Simulation summary

When a Tc_Ti center in rutile TiO₂ in P4₂/mnm (spin state with total moment 3 μB for defect charge 0 and 2 μB for defect charge -1) is calculated with r²SCAN (remark: one charge would lose its carrier to a band; depends on the cell's size; the host also self-traps holes; such values missed their lab check), the free-to-bound emission linewidth at 0 K (hole capture in charge state -1) is 0.48 eV.

When Rh migration by the vacancy mechanism in IrAl in Pm-3m (on Al's site, paired with a vacancy of Al) is calculated with r²SCAN, the Bader charge of Rh in the lowest-energy configuration is -0.17 e, the magnetic moment of the rhodium atom in the minimum-energy configuration is 0.58 μB, the ground-state relaxation volume is -4.4 Å³, the d_min(Rh-Ir) in the lowest-energy configuration is 2.64 Å and the d_min(Rh-Al) in the lowest-energy configuration is 2.92 Å.

When the reaction Si2H6* → 2 SiH3* on Si-terminated CoSi2(111) precovered with 2.7 (Cp) per nm² (1.49 nm² cell) is calculated with r2SCAN+rVV10//rev-vdW-DF2 (remark: the same calculation in rev-vdW-DF2 missed its lab check on clean surfaces' barriers; the barrier may be far too high, as the path may not begin at the reactant's lowest pose; the layer rearranges into a higher form than its reference, and a lower one may exist; the search may have missed a lower arrangement of the layer), the forward barrier Ea,fwd, referenced to the adsorbed reactant is 2.02 eV, the reverse activation barrier from the separately adsorbed products is 2.80 eV and the apparent activation barrier, referenced to the gas-phase reactant is 1.66 eV.

We ran rev-vdW-DF2 on the reaction H2* → 2 H* on Si-terminated NiSi2(111) precovered with 9.5 Cl per nm² (1.15 nm² cell) (remark: the surface itself rearranges; DFT didn't follow the whole path) and found that its transition-state H–H bond length for the bond being broken is 1.14 Å, its rigid-slab imaginary frequency at the first-order saddle point, given as a positive number is 754 1/cm, its net Bader charge on the adsorbate in the activated complex is -0.20 e and its zero-point energy correction to the forward activation energy is 0.02 eV.

We ran GGA-PBEsol on the band of the Si-N stretch of NH2 bonded to Hf and Si (4 modes per cell) at the reacting site after the step N-H* + Hf(OMe)4 → N-Hf(OMe)3* + MeOH on β-Si3N4(0001) with 6.0 NH2 and 6.0 NH per nm² (1.5 nm² cell) (remark: not checked against measurements; the product may have lower forms) and found that its IR intensity per cell with the field normal to the surface is 160 km/mol.

When the reaction (O)2Si(SiCl3)Cl* + H2O → (O)2Si(SiCl3)(OH)* + HCl (co-reactant's ligand exchange; following O-H* + Si2Cl6 → O-Si(SiCl3)Cl2* + HCl and then O-H* + O-Si(SiCl3)Cl2* → (O)2Si(SiCl3)Cl* + HCl; the grafted Si is bonded to two O of the surface; SiCl3 = trichlorosilyl) on OH-terminated amorphous SiO₂ (4.1 OH nm⁻²) (simulation box cross-sectional area: 1.45 nm2) is calculated with RPBE//r2SCAN+rVV10 (remark: not checked against measurements; one patch of a glass that a learned potential made), the initial-state adsorption energy ΔE_ads (negative if energetically favourable) is -0.22 eV, the overall reaction energy ΔE (isolated reactants → isolated products) is -0.24 eV, the reaction energy ΔEr before product desorption, referenced to the separated reactants is -0.35 eV and the ΔE for desorption of the volatile product is 0.11 eV.

When Cd on In's site in zinc-blende InAs in F-43m (charge -1, no free-carrier scattering, 1e20 defects/cm³) is calculated with HSE06 (partly with r2SCAN force constants) + T-matrix and Boltzmann transport (remark: the same calculation in r2SCAN missed its lab check on dopants that give free carriers; the defect's scattering is probably a little low), the lattice contribution to the thermal conductivity at 200 K is 34.7 W/(m·K), the lattice contribution to the thermal conductivity at 400 K is 16.6 W/(m·K) and the lattice contribution to the thermal conductivity at 600 K is 10.4 W/(m·K).

We ran PBEsol on HSE06 geometries on the v_O-Al_Hf associate in HfO₂ in Pca2₁ (charge 0, spin 1/2, on the O site with 4 Hf at a mean 2.18 Å, about C1 symmetry, nucleus: O with 4 Hf at 2.12 to 2.22 Å, 2.21 Å from the atom with the most spin) (remark: the electron may be partly the host's own) and found that its isotropic hyperfine parameter a for ¹⁷O is -11.3 MHz, its A_dip(¹⁷O) (A∥ = A_iso + 2A_dip) is -3.42 MHz, its ¹⁷O quadrupole coupling constant is -1.35 MHz and its Voronoi spin population of the atom is 0.057 electrons.

We ran rev-vdW-DF2 on the band of the up-and-down vibration of H bonded to three Ru (one mode per cell) at the reacting site after the step OMe* → H2C=O* + H* (earlier: OMe is adsorbed alone) on bare ruthenium (0001) substrate (computational cell 1.0 nm² in area) (remark: such values missed their lab check in r2SCAN+rVV10; the product may have lower forms) and found that its harmonic vibrational frequency is 1192 1/cm.

We ran r2SCAN ΔSCF on HSE06 geometries on a Si atom (bonded to 1 H at 1.68 Å and 4 Si at 2.35 to 2.51 Å; bonded to the added H; 7.8 Å into the Si from the other interface) at interstitial H (charge -1; 8.8 Å into the Si from the interface) in a stack of SiO₂ on Si(001), 1.5% biaxial tensile strain (remark: atoms' shifts narrowly missed their lab check; one small model of the interface; the frozen core made Si's shifts 12% too large in test molecules) and found that its ΔEB(Si 2p) relative to the same atom in the defect-free system is -0.46 eV.

We ran r2SCAN+rVV10 on a C atom (in C9H24N3Zr; bonded to 2 H, N and C; C-N 1.47 Å, C-C 1.52 Å) of the adsorbed product of the step Zr(NEtMe)4 → Zr(NEtMe)3* + NEtMe* on clean TiN(100) (0.86 nm⁻² coverage) (remark: the product may have lower forms) and found that its minimum C–H bond length is 1.10 Å, its longest C-H bond distance is 1.11 Å and its vertical offset Δz from the highest non-H atom of the pre-adsorption surface is 2.9 Å.

We ran HISS on Mn on Ga's site next to Sn on Ga's site in wurtzite GaN in P63mc (net spin 3 μB at charge +2 and 4 μB at charge +1) (remark: the pair isn't bound at some charges; such values missed their lab check) and found that its vertical emission energy for radiative capture of an electron by the defect in charge state +2 is 2.87 eV and its optical ionization energy (vertical) for hole detrapping from charge +2 is 1.19 eV.

When Cu on Y's site in cubic Y2O3 in Ia-3 (on the Y site with 6 O neighbours at a mean 2.28 Å, net spin 1 μB at charge -1 and 0 μB at charge -2) is calculated with r²SCAN (remark: it has rearranged away from the named sites; the host also self-traps holes; such barriers missed their lab check, and real ones can be far lower), the hole capture barrier from Marcus theory (initial charge state -2) is 0.26 eV.

We ran LDA on rock salt ZnO with Na on 25% of the cation sites and Y on 25% of the cation sites (stress-free, one quasi-random Zn24Na12Y12O48 cell) (remark: not checked against measurements) and found that its unit-cell edge length a is 4.478 Å.

We ran r²SCAN on O on As's site next to Si on Ga's site in zinc-blende GaAs in F-43m (charge +2, Cs symmetry, atom: the defect's Si, with 1 O and 3 As as neighbours) and found that its on-site IFC along the stiffest principal axis (rest of the lattice fixed) is 31.7 eV/Å², its second-largest eigenvalue of the single-atom Hessian (all other atoms frozen) is 13.2 eV/Å² and its minimum principal value of the onsite force-constant tensor Φii (all other atoms clamped) is 11.0 eV/Å².

We ran harmonic transition-state theory on r2SCAN+rVV10//rev-vdW-DF2 on the loss of one H atom from adsorbed CHNH₂ to the Pt(111) surface, leaving CNH₂* and H* (remark: the same calculation in rev-vdW-DF2 missed its lab check on barriers) and found that its log10 of the forward rate constant in s⁻¹ at 200 °C is 7.5, its log10 of the forward rate constant in s⁻¹ at 300 °C is 8.7, its log10 of the forward rate constant in s⁻¹ at 400 °C is 9.6 and its log10 of the backward rate constant in site⁻¹ s⁻¹ at 300 °C and unit coverages is 1.8.